r²SCAN+D3(BJ)-ATM predicts that ordered Mg₀.₅Zn₀.₅SiO₃ [I222] (remark: doubtful: it includes the strain energy of another functional's geometry) has a ΔE_mix vs. Ibam ZnSiO₃ and Ibam MgSiO₃ of -3.049 meV/atom.